Simulation summary

| formula | space group | case | theory | remark | result |
|---|---|---|---|---|---|
| CaPtAs | P-6m2 | (11-20) surface, 4.2 Å film | SG4 | - | near-Fermi-level density of states (DOS, window half-width ≈ 0.2 eV) 0.502 states/eV per atom |
| Mn5Ni | P-62m | (10-10) surface, 11.1 Å film | PBEsol | doubtful | near-Fermi-level density of states (DOS, window half-width ≈ 0.2 eV) 1.130 states/eV per atom; spin polarization near E_F 8.88 %; largest single-site spin moment (m_max) 3.455 Bohr magnetons |
| hexagonal CaZnGe (10-10) surface | P-62m | 6.0 Å slab | PBEsol | - | near-Fermi-level density of states (DOS, window half-width ≈ 0.2 eV) 0.783 states/eV per atom |
| trigonal NbTi2SiC4 | P3m1 | - | rMS-RPBEl | - | near-Fermi-level density of states (DOS, window half-width ≈ 0.2 eV) 0.454 states/eV per atom |